DFT results

Within rMS-RPBEl, Ti2IrAg (P4/mmm) is found to have a N(E) within ~0.2 eV of EF of 0.865 states/eV per atom and an average vF of 2.943 10⁵ m/s.
Within DFT (LDA), ordered Mg0.25Cd0.25Zn0.5 (Cmmm) is found to have a N(E) within ~0.2 eV of EF of 0.338 states/eV per atom.